Task: estimate the rev-vdW-DF2 result for the reaction Co(acac)2* → Co(CH3C(O)CHC(CH2)O)(acac)* + H* on Si-terminated CoSi2(111) precovered with 16.1 Si per nm² (1.49 nm² cell, acac: acetylacetonate) (remark: this method missed its lab check on clean surfaces' barriers).
Answer: forward activation barrier from the adsorbed reactant 1.00 eV, transition-state energy referenced to the vapour-phase reactant -0.97 eV and transition-state destabilization relative to the clean surface, both energies referenced to the gas (positive = less stable) 0.53 eV

Q: What does RPBE//rev-vdW-DF2 give for the reaction Ni(Me-amd)2* → Ni(Me-amd)* + Me-amd* on Al/Ni-terminated NiAl(110) precovered with 11.0 H per nm² (1.64 nm² cell, Me-amd: N,N'-dimethylacetamidinate) (remark: the barrier may be far too high, as the path may not begin at the reactant's lowest pose)?
A: The forward activation barrier from the adsorbed reactant is 1.14 eV and the transition-state energy referenced to the vapour-phase reactant is 0.55 eV.

Q: What does r²SCAN+rVV10 give for lone Sr atom on a substrate-free pristine 1T-SnS2 single layer (remark: not checked against measurements; at its deepest site an atom of Sn is displaced; a lower state that displaces an atom of the sheet isn't counted)?
A: The ΔE‡ for passage through the sheet from the most stable site is 2.41 eV.

Q: What does r²SCAN give for one nitrogen atom introduced into the amorphous Ru70Ta30 structure (in one cell, at the highest saddle of the easiest endless path, with nearby atoms Ru 1.94, Ru 2.00, Ru 2.00, Ta 2.27, Ta 2.46, Ta 2.60 Å away, without zero-point energy) (remark: not checked against measurements; for H in metallic glasses such barriers are mostly above the measured ones; a learned potential made the glass)?
A: The overall activation barrier per atom for permeation from N2 in the gas phase is 0.65 eV and the diffusion barrier is 1.82 eV.

Q: What does LAK on r²SCAN geometries give for a Zn atom (neighbours O at 2.03 and 2.11 Å; H at 1.58 Å; nearest metal Zn at 2.48 Å; 1.58 Å from the defect) at an O vacancy with one H 2.6 Å away (charge -1; as H on metal; the missing O was bonded to 1 Ga and 3 Zn; the metals nearest to the vacant site are Ga at 1.5 Å, Zn at 1.7 Å, Zn at 1.8 Å, Zn at 3.0 Å and Ga at 3.3 Å) in amorphous multicomponent oxide with In, Ga and Zn cations in a mole ratio of 1:3:2 (remark: such values missed their lab check; a learned potential made the glass; metals trap two of the electrons, and in HSE06 such forms are almost never as stable as charge +1)?
A: The ⁶⁷Zn C_Q is -25.0 MHz and the EFG tensor asymmetry is 0.58.

Q: What does HSE06 on r²SCAN geometries give for an O atom (bonded to 2 In and 3 Zn; to 2 In and 2 Zn without the defect; 2.80 Å from the defect) at interstitial H (charge -1; as a hydroxyl; nearest metals In at 2.4 Å, In at 2.5 Å, Zn at 2.6 Å, Zn at 2.8 Å and In at 3.0 Å) in amorphous In-Zn oxide (In:Zn = 1:3) (remark: such values missed their lab check; a learned potential made the glass; it may ionize in a larger cell; metals trap two of the electrons, and in HSE06 such forms are almost never as stable as charge +1)?
A: The C_Q (e²qQ/h) of ¹⁷O is 2.94 MHz.

Task: estimate the ωB97M-V//r²SCAN+rVV10 result for the ligand transfer F* + BBr3 → Br* + BFBr2, which hands Br to a top Ga atom (originally bonded to 5 F) on fivefold-coordinated site on GaF3(01-12) (2.01 nm² supercell) (remark: r2SCAN+rVV10 missed its lab check on barriers; a lower path may exist; the saddle may be that of another motion).
Answer: activation energy from the adsorbed state 0.10 eV, ETS relative to the separated reactants -1.18 eV and backward barrier from the adsorbed product state 0.11 eV

Task: estimate the HSE06 result for a vacant Si site near the SiO2/Si(001) interface (structural model 3) (site coordinated to 4 Si in the Si layer, 4.9 Å from interface 1, Fermi level at the top of the Si valence band, with respect to elemental Si) (remark: one site in one model; a nearby site is lower; a lower state of another sort isn't counted; a broken-symmetry spin state; not checked against measurements).
Answer: formation energy, charge state 0 3.72 eV

Q: What does DD-r²SCAN give for Y on Al's site next to a vacancy of O in α-Al2O3 in R-3c (in its lowest form at each charge) (remark: not checked against measurements)?
A: The minimum principal component of the elastic dipole tensor for q = 0 (positive = expansive) is 8.5 eV, the intermediate eigenvalue of the elastic dipole tensor in charge state 0 (positive for lattice expansion) is 19.7 eV and the largest principal value of the elastic dipole tensor in charge state 0 (positive for lattice expansion) is 20.9 eV.

Q: What does RPBE//rev-vdW-DF2 give for Ru(CO)5 adsorbed on Ru(0001) with an O precoverage of 5.0 nm⁻² (supercell area of 1.59 nm²) (remark: the same calculation in rev-vdW-DF2 missed its lab check on clean surfaces; a ligand is bound by another atom than usual; an adsorbed state may be short-lived; it may split as it lands)?
A: The ΔE_ads relative to the clean surface (positive = weaker adsorption) is 1.04 eV.

Task: estimate the PW6B95-D3(BJ)//ωB97X-D3(BJ) result for the gas-phase ligand exchange Nb(N(CH3)2)5 + AlH(CH3)2 → NbH(N(CH3)2)4 + Al(N(CH3)2)(CH3)2 (remark: not checked against measurements).
Answer: ΔH_rxn at 298 K -30.0 kJ/mol

Q: What does harmonic transition-state theory on RPBE//rev-vdW-DF2 give for the elementary step CoH(PF3)4* → Co(PF3)4* + H* over Co/Si-terminated CoSi(100) with 20.5 Co adatoms per nm² (supercell area of 1.56 nm²) (remark: may include the slab's own magnetism; it may split as it lands; may be too fast, as any rise to the separated fragments isn't counted; the reactant is unbound in this method, so this means little)?
A: The base-10 logarithm of the forward reaction rate constant in s⁻¹ at 200 °C is 10.9, the base-10 logarithm of the forward reaction rate constant in s⁻¹ at 300 °C is 11.2 and the base-10 logarithm of the forward reaction rate constant in s⁻¹ at 400 °C is 11.5.

Q: What does rev-vdW-DF2 give for an ordered monolayer of the carboxylic acid C9H18O2 (R-COOH → RCOO* + H*, R = octyl, H* on a surface anion) on bare tetragonal SrTiO3(001), TiO2-ended (remark: not checked against measurements; a small difference, which magnifies errors)?
A: The differential reaction energy per molecule from 3.30 to 4.95 molecules/nm² (negative = favorable) is -1.5 eV.

Task: estimate the r²SCAN result for an O atom (bonded to 4 Zn; 2.74 Å from the defect) at interstitial H (charge -1; as H on metal; nearest metals Zn at 1.6 Å, Zn at 1.7 Å, Zn at 2.4 Å, Zn at 2.4 Å and Zn at 3.0 Å) in amorphous Ga-Zn oxide (Ga:Zn = 1:5) (remark: such values missed their lab check; a learned potential made the glass; usually not the lowest form at this charge).
Answer: C_Q (e²qQ/h) of ¹⁷O -2.44 MHz and EFG tensor asymmetry 0.86

Task: estimate the HSE06 ΔSCF on r²SCAN+rVV10 geometries result for a surface O atom (bonded to 2 La, and to Si of the adsorbate; 0.1 Å above the adsorbate-free surface's top heavy atom) beside reacted SiHCl3 (split into Cl2HSi (on O) and Cl (on La)) on hydroxylated hexagonal La2O3(0001) surface at a coverage of 10.0 OH nm⁻² (adsorbed at an areal density of 0.83/nm²) (remark: its lab check passed, but had no case like this; one of several forms of this termination; the surface is metastable, as it has a lower form; other products may be lower; a little less sure, as it converged slowly).
Answer: O 1s binding energy (referenced to the vacuum level of the adsorbate-free surface, calibrated to one measured line) 534.46 eV

Q: What does LDA on r²SCAN+rVV10 geometries give for a shorted capacitor of tetragonal (P4mm) PbZr0.5Ti0.5O3 (001) between Ir-ended IrAl(001) electrodes (17 cation planes thick, ending in PbO, ordered alloy, CsCl-type IrAl strained to fit the film, abrupt single-domain model) (remark: the same calculation in r2SCAN+rVV10 missed its lab check; the electrode is strained by up to 5.7%; includes any change in the interface's bonding)?
A: The n-type Schottky barrier for P away from the electrode relative to P toward it is -0.02 eV.

Task: estimate the HSE06-D3(BJ)//r²SCAN+rVV10 result for the etch step (*Ge)(*Si)GeF2 + F2(g) → (*Ge)GeF3 + *SiF (F2 breaking the Ge-Si back bond; once the site has reacted with 1 F2) on Si0.5Ge0.5(100)-(2×1):F (one F per dimer atom) (at the Ge initially bonded to F at 1.72 and 1.78 Å, Si at 2.40 Å and Ge at 2.43 Å, breaking its 2.40 Å bond, 1.22 nm² cell) (remark: its k-points omit Γ, so the gap may be too wide; one random arrangement of the alloy).
Answer: calculated band gap of the thin slab before the reaction step, including surface states 1.91 eV, position of the slab's highest filled level prior to reaction, with the vacuum level set to zero -7.36 eV and position of the slab's lowest empty level prior to reaction, with the vacuum level set to zero -5.45 eV

Q: What does r²SCAN give for Ta impurity in the (111) Σ7 twist grain boundary of FCC Cu (most energetically favourable site, 1 impurity atom per 1.16 nm²)?
A: The distance from the Ta solute to the nearest Cu atom is 2.43 Å, the q_Bader of the Ta solute is 1.23 e and the volume of the Voronoi polyhedron around the Ta solute is 13.2 Å³.

Q: What does r²SCAN+rVV10 give for an N atom (in C4H12NSi; bonded to 2 C and Si) of the adsorbed product of the step N-H* + SiH2(NEt2)2 → N-SiH2(NEt2)* + HNEt2 on TiN(111), with a full layer of NH in the places of the next N (coverage 1.08 per nm²) (remark: an idealized termination; the product may have lower forms)?
A: The length of the N–C bond is 1.46 Å, the length of the N–Si bond is 1.74 Å and the Δz above the uppermost heavy atom of the adsorbate-free surface is 2.7 Å.

Task: estimate the HSE06 result for interstitial oxygen close to the interface between HfO2 and GaN(0001) (0.3 Å into the GaN from interface 1, the Ga face, (0001), of GaN against HfO2, bonded to 1 Ga + 1 N at charge 0, bonded to 1 Ga + 2 Hf at charge -2) (remark: one site in one model; the defect moves or rebonds away from this site; its depth differs with its charge; this method missed its lab check).
Answer: (0/-2) charge transition level above the VBM of GaN 1.20 eV, depth of the (0/-2) level below the GaN conduction band minimum 2.01 eV, Fermi level above the amorphous HfO2 VBM at which charge states 0 and -2 have equal formation energy 2.25 eV and depth of the (0/-2) defect level below the conduction band edge of amorphous HfO2 3.30 eV

Task: estimate the r²SCAN result for O interstitial near the amorphous HfO2/amorphous Al2O3 interface (0.3 Å into the amorphous Al2O3 from interface 2, bonded to 2 Al + 1 Hf at charge 0, bonded to 2 Al + 1 Hf at charge -2, Fermi level at the VBM of amorphous HfO2, against O2 molecules) (remark: one site in one model; includes a wider rearrangement of the stack; the defect moves or rebonds away from this site; not converged with the cell's size; not checked against measurements).
Answer: formation energy, charge state -2 2.52 eV

Task: estimate the r²SCAN+rVV10 result for the band of the antisymmetric C-H stretch of CH3 bonded to Si (6 modes per cell) at the reacting site after the step Si-H* + SiMe3(NMe2) → Si-SiMe3* + HNMe2 on Si(110), with one H on each top Si atom (1.3 nm² cell) (remark: not checked against measurements; the product may have lower forms).
Answer: IR intensity per cell from the dynamic dipole normal to the surface 13 km/mol

Task: estimate the HSE06 result for N-vacancy defect near the interface between Si3N4 and GaN(1-100) (4.1 Å inside amorphous Si3N4 from interface 2, site coordinated by 3 Si, Fermi level at the valence band maximum of GaN, relative to N2 molecules) (remark: one site in one model; not checked against measurements).
Answer: formation energy, charge state +1 0.34 eV, formation energy, charge state 0 4.22 eV and formation energy, charge state -1 7.97 eV

Task: estimate the r²SCAN+rVV10 on rescaled r²SCAN geometries result for interstitial H (H_i) diffusion in moly disilicide in I4/mmm, tetragonal (remark: not checked against measurements).
Answer: activation energy for migration in the (001) plane neglecting zero-point energy 0.37 eV and diffusion barrier in the (001) plane with r2SCAN zero-point correction 0.37 eV

Q: What does harmonic transition-state theory on RPBE//rev-vdW-DF2 give for the reaction Rh(acac)(CO)2* + O* → Rh(acac)(CO)* + CO2* on Rh(211) precovered with 7.9 O per nm² (1.78 nm² cell, acac: acetylacetonate) (remark: the surface itself rearranges; the layer rearranges into a higher form than its reference, and a lower one may exist; the barrier may be too high, as the path starts above the reactants' lowest state; the barrier may be too low, as DFT didn't follow the whole path; DFT didn't follow the whole path; may be too fast, as any rise to the separated fragments isn't counted)?
A: The log10 of the forward rate coefficient in s⁻¹ per surface site at 200 °C, for unit coverages of the reactants is -22.0, the log10 of the forward rate coefficient in s⁻¹ per surface site at 300 °C, for unit coverages of the reactants is -16.0 and the log10 of the forward rate coefficient in s⁻¹ per surface site at 400 °C, for unit coverages of the reactants is -11.7.

Task: estimate the HSE06 result for the Ta_Zr-H_i complex in monoclinic zirconium(IV) oxide (charge -1, spin 1/2, about C1 symmetry, nucleus: H with 1 Ta at 1.81 Å and 1 Zr at 2.18 Å, part of the defect, 1.81 Å from the atom with the most spin).
Answer: ¹H principal hyperfine coupling constant (smallest in magnitude) -8.57 MHz, ¹H principal hyperfine coupling constant (intermediate in magnitude) -29.2 MHz and ¹H A-tensor principal component of greatest magnitude -30.6 MHz

Q: What does HSE06 ΔSCF on r²SCAN+rVV10 geometries give for a surface Al atom (bonded to 3 N, and to As of the adsorbate; level with the adsorbate-free surface's top heavy atom; one of 2 alike) beside reacted AsH3 (split into AsH2 (on Al) and H (on N)) on clean (10-10)-oriented AlN surface (adsorbed at an areal density of 1.08/nm²) (remark: its lab check passed, but had no case like this; other products may be lower)?
A: The ΔEB(Al 2p3/2) relative to the substrate line is 0.26 eV.

Q: What does PBEsol on HSE06 geometries give for the Ba_Hf-Ti_Hf complex in monoclinic hafnium(IV) oxide (charge -1, spin 1/2, about C1 symmetry, nucleus: Ti with 6 O at 1.85 to 2.18 Å, part of the defect, 2.97 Å from the atom with the most spin) (remark: transition-metal guests' couplings missed their lab check; this charge is never the stable one)?
A: The isotropic hyperfine parameter a for ⁴⁷Ti is 2.53 MHz and the ⁴⁷Ti anisotropic hyperfine coupling b (A∥ = a + 2b) is 0.42 MHz.

Task: estimate the r²SCAN+rVV10 result for the reaction O-H* + SiH3(NiPr2) → O-SiH3* + HNiPr2 (first ligand exchange) on α-quartz SiO2(0001) with 9.7 geminal silanols per nm² (1.44 nm² supercell) (remark: not checked against measurements).
Answer: E_ads before reaction (negative = bound) -0.70 eV, reaction energy from separated reactants to separated products -0.60 eV, reaction energy ΔE, separated reactants → adsorbed products (before desorption) -0.97 eV and energy needed to release the adsorbed product into the gas phase 0.37 eV

Q: What does DD-RSH-CAM give for a Ru_Zn center in Mg1 Se8 Zn7 in F-43m, cubic (ordered alloy, Wyckoff position 4b, coordinated by 4 Se at an average distance of 2.47 Å)?
A: The Ru–Se nearest-neighbour bond length for charge -1 is 2.54 Å and the Ru displacement from the ideal lattice site, charge state -1 is 0.01 Å.

Q: What does r²SCAN give for an In atom (bonded to 5 O; 3.07 Å from the defect) at interstitial H (charge -1; as a hydroxyl; nearest metals Ga at 2.3 Å, Zn at 2.4 Å, In at 3.0 Å, Ga at 3.1 Å and In at 3.1 Å) in amorphous multicomponent oxide with In, Ga and Zn cations in a mole ratio of 1:1:2 (remark: not checked against measurements; a learned potential made the glass; it may ionize in a larger cell; metals trap two of the electrons, and in HSE06 such forms are almost never as stable as charge +1; without the cell's charged background, about 0.2 eV higher per unit of positive charge; with the core hole its sign may differ)?
A: The In 1s binding energy shift without final-state effects, relative to the In average in the defect-free film is -0.40 eV and the ΔEB(In 1s, initial state) with respect to the same site in the defect-free cell is -0.10 eV.

Task: estimate the PBE0-D3(BJ) on r²SCAN+rVV10 geometries result for the reaction Si-CH3 + H2S → Si-SH + CH4 of one molecule with one Si-CH3 bond in methylated silica glass (SiCOH) with equal numbers of methyl groups and Si atoms (simulation cell Si22C22O33H66) (single site chosen for a low-energy transition state: bond length 1.84 Å, Si under attack with 3 O and 1 C neighbors, departing C with 3 H and 1 Si neighbors and angles to the bond of 111°, 111° and 112°) (remark: the same calculation in r2SCAN+rVV10 missed its lab check on reaction energies; the glass is a bond-switching model).
Answer: final-state energy relative to the free reactant molecule and pristine glass (by-product in the gas phase, negative if exoergic) -0.68 eV